copper at the [1-10] tilt Σ3 (111) symmetric coincidence-site-lattice grain boundary in BCC Mo, one impurity atom per 0.69 nm² by GGA-PBEsol (remark: the same calculation in r2SCAN missed its lab check) -> segregation energy at the preferred site with respect to the substitutional position in bulk Mo (negative = exothermic) -0.98 eV